First-principles data

We ran PET-OMat-S+D3(BJ) (machine-learned potential) on Zn2SSe (space group P3m1) (at 1 gigapascals) (remark: without LO-TO splitting) and found that its highest Γ-point phonon frequency is 338 cm⁻¹.

When ZrSiC2 (space group P3m1) is calculated with MACE-MPA-0 (machine-learned potential) (remark: without LO-TO splitting), the highest Γ-point phonon frequency is 650 cm⁻¹.

When Cd2Hg2S3Te (space group P3m1) is calculated with Stillinger-Weber (force field) (remark: without LO-TO splitting), the highest Γ-point phonon frequency is 354 cm⁻¹.

When CsCl-type InRh (space group Pm-3m) is calculated with PBE (remark: without LO-TO splitting), the highest Γ-point phonon frequency is 166 cm⁻¹.